AlGaScN3 in P3m1, -0.5% uniaxial strain along [1-100] by OFR2 → cell volume per atom 9.7 A^3/atom